* Sr3V2O7 in I4/mmm: r²SCAN+U maximum local moment m_max 0.76 μB, magnetization 0.00 T, energy of the lowest non-ferromagnetic order relative to the ferromagnetic state -2 meV per magnetic atom
* O3Rb2V in Cmcm, orthorhombic: HSE mean atomic volume 17.1 Å³/atom
* Se2TlY in R-3m, rhombohedral: r²SCAN+rVV10 modulus of rigidity (G) 27 GPa, E 67 GPa
* FeSiTi in P-62m, hexagonal: r²SCAN+DMFT at 600 K with a fixed double counting, paramagnetic DMFT-calculated electronic gap of the paramagnet 0.0 eV, instantaneous local moment (DFT+DMFT) 1.795 μB, long-time local moment from DMFT 0.72 μB
* C36 HfZn2 in P63/mmc: r²SCAN crystal density 10.62 g/cm^3, decomposition energy (negative if stable) -44 meV/atom, atomisation energy per atom 3.39 eV per atom, density of states at the Fermi energy 0.40 per eV per atom
* S4SiTl4 in Cc, monoclinic: HSE computed band-gap energy 2.53 eV [measured: S4SiTl4 (phase not stated): band gap 2.2 eV]
* Sc2Se2Te in Immm, orthorhombic: AMSET (on r²SCAN's bands) μ_e in the photovoltaic cell 47.9 cm²/Vs, hole mobility μ_p in the solar cell 148.7 cm²/Vs
* Nb3Ga2C in P4132: r²SCAN crystal density 8.13 g/cm^3, decomposition energy (negative if stable) 30 meV/atom, atomisation energy per atom 5.95 eV per atom, density of states at the Fermi energy 0.26 per eV per atom
* Na4O4Ti in P-1, triclinic: r²SCAN mean atomic volume 13.8 Å³/atom
* B3W2 in Imm2, orthorhombic, (1 1 2) face: r²SCAN specific surface energy 2.44 J/m^2
* Ga5O12Y3 in Ia-3d, cubic: r²SCAN crystal density 5.79 g/cm^3, decomposition energy (negative if stable) -49 meV/atom, atomisation energy per atom 5.85 eV per atom [measured: density 5.79 g/cm³ (single crystal)]
* δ′-O3SiSr in P21/c, monoclinic: HSE computed band-gap energy 6.51 eV
* ScCoSn in Pnma: r²SCAN magnetization 0.00 T, modulus of the electron spin polarization P(E_F) 0.00 %, energy of the lowest non-ferromagnetic order relative to the ferromagnetic state -64 meV per magnetic atom
* Cr5S8 in C2/m, monoclinic: r²SCAN crystal density 3.80 g/cm^3, decomposition energy (negative if stable) 29 meV/atom, atomisation energy per atom 4.13 eV per atom, density of states at the Fermi energy 0.20 per eV per atom
* Ba4AlSbO8 in Cmmm: HSE computed band-gap energy 4.43 eV
* Fe17O18 in P-1, triclinic: r²SCAN+U resultant moment per magnetic site with spin orientations relaxed 0.00 μB